DFT results

crystal	space group	case	theory	remark	result
Sr2Pt4Ga3Al	P-4m2	+1% uniaxial strain along [001]	PBEsol	-	electronic density of states near the Fermi level (within about 0.2 eV) 0.469 states/eV per atom; strain energy 0.446 meV atom⁻¹; longitudinal stress in uniaxial tension (+) or compression (−) 0.828 GPa
Sc5Bi4Se	I4/m	-	SOGGA	-	electronic density of states near the Fermi level (within about 0.2 eV) 0.334 states/eV per atom
Zr3Pt3Al2Ga	Amm2	-	LDA	-	electronic density of states near the Fermi level (within about 0.2 eV) 0.334 states/eV per atom
Mo6InSi	P4/mmm	-	r2SCAN	-	electronic density of states near the Fermi level (within about 0.2 eV) 0.825 states/eV per atom; Voigt–Reuss–Hill shear modulus 66.37 GPa; E_VRH 181.7 GPa; elastic stiffness c11 324.5 GPa; elastic stiffness c12 170.3 GPa; elastic stiffness c13 199.3 GPa
Ti3MoAl2	P-3m1	-0.75% strain applied along the [0001] axis	vdW-DF-C09	doubtful: the average over energy may be far from the value at the Fermi level itself, and can even change the other way	electronic density of states near the Fermi level (within about 0.2 eV) 0.451 states/eV per atom
Sr6Pt2Au	P-31m	-	MS-PBEl	doubtful: the k-mesh, or the interpolation on it, may be too coarse	electronic density of states near the Fermi level (within about 0.2 eV) 0.535 states/eV per atom
Ca2N2Br	C2/c	biaxially strained by -1% in the (010) plane	PBEsol	doubtful: the average over energy may be far from the value at the Fermi level itself, and can even change the other way	electronic density of states near the Fermi level (within about 0.2 eV) 0.397 states/eV per atom
CoCr2Se4	C2/m	-1.5% biaxial strain in the (001) plane	OFR2	-	electronic density of states near the Fermi level (within about 0.2 eV) 0.289 states/eV per atom; degree of spin polarisation around E_F 95.08 %; largest local magnetic moment (spin contribution) 2.999 μ_B